Within DD-RSH-CAM, the N_Te defect in trigonal Te (P3121) is found to have a distance from the N atom to its nearest neighbour, Te (charge -1) of 1.99 Å and a displacement of the N atom from the lattice site (charge -1) of 0.65 Å.